Computed values

We ran HISS on the Sb-on-Si substitutional center near the interface of SiO₂ with the polar basal planes of 4H-SiC (1.3 Å into the 4H-SiC from interface 2, the C face, (000-1), of 4H-SiC against SiO2, at a site bonded to 4 C) (remark: one site in one model; one charge is only metastable; the same calculation in HSE06 missed its lab check) and found that its Fermi level above the 4H-SiC VBM at which charge states +1 and 0 have equal formation energy is 4.13 eV.